First-principles data

- amorphous Al2O3 surface bearing 7.2 OH groups per nm², reaction O-H* + MoO2Br2 → O-MoO2Br* + HBr at a full inhibitor layer of acetylacetone (enol) (bound by Hacac + OH* → C5H7O2* + H2O; 3.6 per nm²), less one molecule per cell,, lateral cell area 1.11 nm², under 10 Pa of gas: transition-state theory on rev-vdW-DF2//r²SCAN+rVV10 (remark: not checked against measurements; an unconfirmed saddle; one patch of a glass that a learned potential made; the slab has a lower form; with estimated vibrations) log10 of the net turnover frequency in s⁻¹ at 250 °C, neglecting competing reactions 2.1, log10 of the net turnover frequency in s⁻¹ at 400 °C, neglecting competing reactions 1.5, log10 of the net turnover frequency in s⁻¹ at 550 °C, neglecting competing reactions 1.1
- pristine Al(111), band of the Mo-O stretch of O bonded to Mo (one mode per cell) at the reacting site after the step MoOCl4 → MoOCl3* + Cl*, computational cell 1.1 nm² in area: rev-vdW-DF2 (remark: such values missed their lab check in r2SCAN+rVV10; the product may have lower forms) harmonic normal-mode frequency 952 1/cm
- Li/Si co-substituted wurtzite AlN with cation-site fractions of 4.17% Li and 8.33% Si, relaxed lattice parameters and positions (zero stress), one Al42Si4Li2N48 SQS, no configurational averaging: r²SCAN+rVV10 volume per cation site 20.55 Å³, ratio of the c to the a lattice parameter 1.601, ⟨u⟩ 0.3815
- adsorbed CH3OH on Pt(111): rev-vdW-DF2 ΔE_ZPE,ads 0.05 eV, q_ads (Bader) 0.11 e, adsorption-induced work function change at a coverage of one adsorbate per 1.29 nm² -0.69 eV, highest harmonic vibrational frequency of the adsorbate 3567 1/cm
- missing O atom with S added, near the boundary of amorphous SiO2 on amorphous InGaZnO4, a-InGaZnO4 side of interface 2, d = 1.2 Å: r2SCAN (remark: one site in one model; includes a wider rearrangement of the stack; a lower structure may be missing; not checked against measurements) passivation reaction energy (negative if exothermic) exchanging atoms with orthorhombic S8 (Fermi level at mid-gap of amorphous InGaZnO4) -0.95 eV, reaction energy of defect + H2S → passivated defect + H2 (negative if exothermic), Fermi level at mid-gap of amorphous InGaZnO4 -0.67 eV
- hydrogenated amorphous silicon carbon nitride (SiCN:H) with 39 at.% H (model composition Si36N22C28H54), reaction Si-CH3 + H2S → Si-SH + CH4 of one molecule with one Si-CH3 bond, for one 1.87 Å Si–C bond selected for low product energy, attacked Si coordinated by 2 N and 2 C, leaving C by 3 H and 1 Si, at 109°, 110° and 114° to the breaking bond: transition-state theory on r²SCAN+rVV10 (remark: not checked against measurements; the glass is a bond-switching model; other bonds change too; may be several orders of magnitude too high; no tunnelling or back reaction) log10 of the rate constant in s⁻¹ from the pre-reaction complex at 25 °C -19.1, log10 of the number of reactions per bond per second at 25 °C when equilibrated with the gas at 1 bar -24.3
- a-HfO2/a-InGaZnO4 interface with a nearby oxygen vacancy, 1.1 Å into the amorphous HfO2 from interface 1, total charge +2, reaction: H in the O vacancy + H on a nearby anion → the vacancy + H2: HSE06 + transition-state theory with a kT/h prefactor (remark: one path at one site in one model; the H2 is bound to the site; not checked against measurements) log₁₀ of the forward reaction rate (s⁻¹) including zero-point energy at 125 °C 5.2, log₁₀ of the forward reaction rate (s⁻¹) including zero-point energy at 400 °C 8.6
- amorphous 1:1:2 indium-gallium-zinc oxide, Ga atom (bonded to 4 O; 3.37 Å from the defect) at interstitial H (charge +1; as a hydroxyl; nearest metals Ga at 2.5 Å, Zn at 2.6 Å, Zn at 2.6 Å, Ga at 2.7 Å and In at 2.7 Å): r2SCAN (remark: not checked against measurements; a learned potential made the glass; without the cell's charged background, about 0.2 eV higher per unit of positive charge; with the core hole its sign may differ) Ga 1s XPS binding energy shift (initial-state approximation) referenced to the mean of all Ga sites in the defect-free film -0.09 eV, initial-state chemical shift of the Ga 1s XPS binding energy from the same atom's defect-free value -0.01 eV
- Mn-decorated Σ11 (332)[1-10] STGB of FCC Cu, 0.83 solute atoms/nm²: r2SCAN (remark: this method missed its lab check) lowest segregation energy E_seg,min with respect to the most stable solute site in bulk Cu (negative if bound) -0.25 eV
- layered hexagonal (held flat) AlN with Ca on 25% of the cation sites and Zr on 25% of the cation sites, stress-free, one quasi-random Al24Ca12Zr12N48 cell: r²SCAN+rVV10 volume per cation site 25.12 Å³, ratio of the c to the a lattice parameter 1.262
- Heusler Cu2ZrAl: HSE06 (remark: not checked against measurements) ρ₀λ product (constant mean free path approximation) 12.5 ×10⁻¹⁶ Ω m²
- bare Ru(0001), reaction [C2F3O2]* + Ru(tmm)(CO)3 → [C2F3O2]Ru(tmm)(CO)2* + CO (Ru(tmm)(CO)3 = tricarbonyl(trimethylenemethane)ruthenium) at a full inhibitor layer of CF3COOH (bound by CF3COOH → C2O2F3* + ½ H2; 6.3 per nm²), 1.57 nm² cell, gas at 10 Pa: transition-state theory on optB88-vdW//r²SCAN+rVV10 (remark: not checked against measurements; a higher saddle may lie on the way; a spectator ligand has slipped on or left its metal; with estimated vibrations) log10 of the net turnover frequency in s⁻¹ at 150 °C, neglecting competing reactions -31.7, log10 of the net turnover frequency in s⁻¹ at 250 °C, neglecting competing reactions -25.9, log10 of the net turnover frequency in s⁻¹ at 350 °C, neglecting competing reactions -21.9
- short-circuited Ru(0001)/Pca2_1-Hf0.5Zr0.5O2(111)/Ru(0001) heterostructure, thickness: 6 cation planes, alloy: ordered, electrodes: hcp Ru strained to the film, model: abrupt single-domain, P reference: cubic fluorite, top interface: +1/2 H per outermost cation, P direction: bottom to top: TASK on r²SCAN+rVV10 geometries (remark: the same calculation in HSE06 missed its lab check) Schottky barrier for electrons ΦBn (P away from the contact) 2.20 eV, electron SBH at the interface on the head side of the polarization vector 2.31 eV, hole Schottky barrier height with polarization pointing away from the interface 3.13 eV, hole Schottky barrier height with polarization pointing toward the interface 3.02 eV
- Rh (space group Fm-3m), Al on Rh's site at the top of the slip by 1/6[11-2] on (111): RPBE on r²SCAN geometries (remark: not checked against measurements) segregation energy at the site closest to the fault plane (negative = bound) -0.061 eV, ΔE_seg (most favorable site near the fault, negative = segregation favored) -0.060 eV
- magnesium substituting for indium together with added hydrogen near the amorphous Al2O3/amorphous In3GaZn2O8 interface, a-In3GaZn2O8 side of interface 1, d = 2.4 Å: HSE06 (remark: one site in one model) net spin polarization N↑ − N↓ in charge state 0 0.00 Bohr magnetons
- indium zinc oxide (amorphous, 1 In per 3 Zn), Zn atom (bonded to 5 O at 2.01 to 2.15 Å) (the higher in coupling of 2 such), quenched sample no. 2, free of defects: HSE06 on r²SCAN geometries (remark: such values missed their lab check; a learned potential made the glass) ⁶⁷Zn NMR quadrupolar coupling parameter C_Q 27.1 MHz